According to r²SCAN+D3(BJ)-ATM, the (10-11) face of YScO3 (No. 148) (4.5 Å thick) has an E_vac − E_CBM of 1.00 eV.
At the r²SCAN+D3(BJ) level, a film with its surfaces parallel to the (010) planes of Al2BAs3 (about 11 Å thick, orientation given in the ordered crystal's axes, with phosphorus in place of the outermost arsenic) shows an E_vac − E_CBM of 3.96 eV.
At the r2SCAN meta-GGA level, the (0 1 0) face of Tl2ZrSe3 (No. 11) (6.0 Å thick) shows an E_vac − E_CBM of 3.94 eV.
At the rVV10 level, an isolated sheet of NaAlP2Se6 (No. 5) (2 monolayers) shows an E_vac − E_CBM of 4.36 eV.
At the vdW-DF2 level, the (1 1 0) face of Ca2AuBi (No. 225) (5.3 Å thick) shows an E_vac − E_CBM of 3.60 eV.
At the r²SCAN+D3(BJ) level, an isolated sheet of Mg2VI6 (No. 162) (2 monolayers) shows an E_vac − E_CBM of 3.03 eV.
At the r2SCAN meta-GGA level, a film with its surfaces parallel to the (100) planes of InAlO3 (about 10 Å thick, orientation given in the ordered crystal's axes, with sulfur in place of the outermost oxygen) shows an E_vac − E_CBM of 4.71 eV.
According to HSE12, Sb substituting for Te (site 3 of 5) in a sheet of In2Ga4Te5Se (1 in 15) (remark: doubtful) has an E_vac − E_CBM of 5.22 eV.
At the DFT-LDA level, the (0 0 1) face of BaAg2GeS4 (No. 23) (15.9 Å thick) shows an E_vac − E_CBM of 4.36 eV.
At the HSE06 hybrid DFT level, the (1 0 1) face of PdSe (No. 131) (6.3 Å thick) shows an E_vac − E_CBM of 4.66 eV.
According to HISS, a neutral vacancy on the Te sublattice in a sheet of InTe (36-atom simulation cell) (remark: doubtful) has an E_vac − E_CBM of 4.60 eV.
At the HSE06 hybrid DFT level, the (11-20) face of MgCdSTe (No. 160) (10.8 Å thick) shows an E_vac − E_CBM of 3.56 eV.
According to OFR2, the (0 1 0) face of Mg2Zn3S4Se (No. 8) (7.8 Å thick) has an E_vac − E_CBM of 3.28 eV.
According to HSE06 hybrid DFT, an isolated sheet of SiSb2Te4 (No. 166) (2 monolayers) has an E_vac − E_CBM of 4.10 eV.
According to HISS+SOC, the (0 1 0) face of Ba2HgO2Br2 (No. 12) (4.2 Å thick) has an E_vac − E_CBM of 1.96 eV.
At the revTPSS level, the (0 1 0) face of MgHg2S3 (No. 44) (6.1 Å thick) shows an E_vac − E_CBM of 4.22 eV.